Calculated properties

Formula; Symmetry; System; Functional; Remark; Result
wurtzite Al0.67Sc0.33N:Mg (6.25% of cation sites) with compensating N vacancies (2.08% of N sites); -; stress-free, one quasi-random Al29Sc16Mg3N47 cell; r2SCAN+rVV10; -; "density 3.310 g/cm³; effective polar phonon frequency (perpendicular to c) 597 cm-1; effective polar phonon frequency (along c) 476 cm-1"
gas-phase ion-pair formation e⁻ + ZnEt(SH) → Zn(SH)⁻ + C2H5⁺ + e⁻; -; -; B2GP-PLYP-D3(BJ)//ωB97X-D3(BJ); not checked against measurements; thermochemical threshold energy at 0 K 9.20 eV
originally pristine wurtzite-type ZnO(10-10) surface carrying 4.5 H adatoms per nm²; -; 1.34 nm² cell; r2SCAN+rVV10; -; "mean Bader charge before the modification (surface O bonded to 1 H of the added atoms) -1.24 e; mean Bader charge after the modification (surface O bonded to 1 H of the added atoms) -1.26 e; mean length of the intact back bonds to Zn before the modification (surface O bonded to 1 H of the added atoms) 1.885 Å; mean length of the intact back bonds to Zn after the modification (surface O bonded to 1 H of the added atoms) 2.042 Å"
nickel disilicide; Fm-3m; random substitution of silicon by phosphorus, 5.8 per 100 lattice sites, or 9% of the Si sites; r2SCAN on PBEsol geometries; -; "rough share of the projected density of states at the Fermi level (on Ni) 65 %; rough share of the projected density of states at the Fermi level (on Si) 30 %; rough share of the projected density of states at the Fermi level (on P) 5 %"
wurtzite Al0.67Sc0.33N alloyed with La at 8.33% of the cation sites; -; (0001) film at -2% biaxial strain, one quasi-random Al28Sc16La4N48 cell, uniform polarization reversal through the layered hexagonal structure; DFT-LDA; not checked against measurements; "energy of the reversed state relative to the start, with the dopants left in place 13.0 meV per formula unit; spontaneous polarization (half the charge switched along c) 116.2 μC/cm²"
InGaZnO4 in the amorphous phase; -; "O atom (neighbours Ga at 1.83 Å (which has 4 O), Ga at 1.90 Å (3 O), In at 2.27 Å (6 O); 4.88 Å from the defect) at an O vacancy holding one H (charge 0; as H on metal; the missing O was bonded to 2 Ga and 1 Zn; nearest metals Ga at 1.9 Å, Zn at 2.5 Å, Ga at 2.9 Å, Ga at 3.0 Å and In at 3.6 Å)"; HSE06 on r2SCAN geometries; "not checked against measurements; a learned potential made the glass; this form is never the stable one in HSE06"; "isotropic ¹⁷O hyperfine coupling -25.9 MHz; principal ¹⁷O hyperfine value (smallest in size) -13.6 MHz; principal ¹⁷O hyperfine value (middle in size) -14.0 MHz; principal ¹⁷O hyperfine value (largest in size) -49.9 MHz"
gaseous RuMe2; -; name: dimethylruthenium; ωB97M-V//ωB97X-D3(BJ); a ground state's spin is unsure; "Ru 5s share of the extra electron's orbital in the relaxed anion 46 %; Ru 4d share of the extra electron's orbital in the relaxed anion 44 %; C 2p share of the extra electron's orbital in the relaxed anion 10 %; root-mean-square radius of the extra electron's orbital in the relaxed anion 1.8 Å"
the gas-phase abstraction Ru(Me-amd)2(CO)2 + H → Ru(CH3NC(CH3)NCH2)(Me-amd)(CO)2 + H2; -; Me-amd: N,N'-dimethylacetamidinate; transition-state theory with Eckart tunneling on PW6B95-D3(BJ)//ωB97X-D3(BJ); not checked against measurements; "log10 of the rate constant in cm³ molecule⁻¹ s⁻¹ (100 °C, high-pressure limit) -11.2; log10 of the rate constant in cm³ molecule⁻¹ s⁻¹ (200 °C, high-pressure limit) -11.1; log10 of the rate constant in cm³ molecule⁻¹ s⁻¹ (300 °C, high-pressure limit) -11.1; log10 of the rate constant in cm³ molecule⁻¹ s⁻¹ (400 °C, high-pressure limit) -11.0"
F on O's site in amorphous Ga-Zn oxide (Ga:Zn = 1:5); -; charge -1, as a fluoride ion, with two electrons trapped near it, with F bonded to Zn at 2.02 Å, Zn at 2.18 Å, Zn at 2.21 Å; r2SCAN meta-GGA; "a learned potential made the glass; in a larger cell the conduction band may take its electrons; the ion has left its site, so it's more like an interstitial near a neutral vacancy"; "highest harmonic wavenumber of the defect's atoms, with the host held 349 cm-1; Bader charge of that F -0.81 e"
entrance-channel complex for gas-phase MoOCl4 + SiF(OH)(OSiH3)2 → MoO(OSiF(OSiH3)2)Cl3 + HCl; -; "singlet; second reactant: a molecular model of a silanol beside a fluoride; surface modeled: silica"; PW6B95-D3(BJ)//ωB97X-D3(BJ); not checked against measurements; enthalpy at 298 K relative to the separated reactants -69.6 kJ/mol
silicon nitride wet-etch step in which aqueous HF with HCl breaks the Si-N bond of the model cluster SiF3-N(SiH3)2; -; 3 further explicit waters, etchant at 1 mol/L, its parts already together, associative path; PBE0-D3(BJ)/SMD//B3LYP-D4; "this method missed its lab check; the change with temperature is unreliable; ωB97M-V's Si-N barriers are far below those from measured etch rates"; log10 of the Eyring rate per bond in s⁻¹ (80 °C, 1 mol/L of preassociated etchant) 4.1
wurtzite gallium mononitride; -; diffusion of interstitial Cl, path: the lowest for long-range travel within one plane, charge -1; HSE06 hybrid DFT; "a rival form or path lies close; not checked against measurements"; "lowest principal value of the saddle's elastic dipole less the ground state's orientation average (positive if it expands the crystal) 1.8 eV; middle principal value of the saddle's elastic dipole less the ground state's orientation average (positive if it expands the crystal) 6.6 eV; highest principal value of the saddle's elastic dipole less the ground state's orientation average (positive if it expands the crystal) 9.8 eV"